Simulation summary

1. oxygen vacancy (V_O) close to the interface between amorphous HfO2 and amorphous In2O3, a-HfO2 side of interface 1, d = 5.4 Å: HSE (remark: one site in one model; one charge is only metastable; this method missed its lab check) ε(+1/0) − E_VBM, a-In2O3 2.97 eV